formula & system & method & remark & impurity segregation energy from substitutional solution in bulk copper, energetically most favourable site (negative if bound) [eV] \\
\hline
Ru at the Σ11 (113)[1-10] symmetric tilt grain boundary in fcc Cu & one solute atom per 0.85 nm² & GGA-PBEsol & the same calculation in r2SCAN missed its lab check & -0.01 \\